When an O atom (in a molecule with no bond to the surface; bonded to C; accepting 2 H bonds from O) of intact adsorbed butanal on amorphous SiO₂ with 4.1 OH groups/nm² (θ = 0.69 nm⁻²) is calculated with r²SCAN+rVV10 (remark: one small patch, and a learned potential made the glass; the surface is metastable, as it has a lower form; at best metastable, as a reacted form is lower), the bond length d(O-C) is 1.22 Å, the d_min(H···A) for H-bonds accepted from O is 1.80 Å and the z coordinate relative to the highest non-hydrogen atom of the slab without adsorbate is -0.3 Å.